Simulation summary

compound; system; method; remark; result
Pca2_1 Hf₀.₅Zr₀.₅O₂ (101) slab in vacuum (12 cation layers); polar axis along c, alternating Hf and Zr planes, clean surfaces; r2SCAN+rVV10; "not checked against measurements; it may have no barrier to the lower form; only metastable"; vacuum level at the polarization's positive face minus that at its negative face -3.36 eV
Pca2_1 HfO₂ (001) slab in vacuum (4 cation layers); polar direction c, 26 Å² surface cell with 1 H⁺ attached to the negative face and 1 OH⁻ to the positive face; r2SCAN+rVV10; "not checked against measurements; sensitive to the arrangement of H"; vacuum level at the polarization's positive face minus that at its negative face -0.03 eV
a free-standing (111) film of 2 cation layers cut from polar orthorhombic (Pca21) ZrO2; polar axis c, with 1 × (OH⁻ added on the positive face and H⁺ added on the negative face) per 46 Å² cell; r2SCAN+rVV10; "not checked against measurements; sensitive to the arrangement of H"; "vacuum level at the polarization's positive face minus that at its negative face 0.32 eV; change in ionisation energy from the bare film (from the bulk band edge, mean of both faces) -0.53 eV"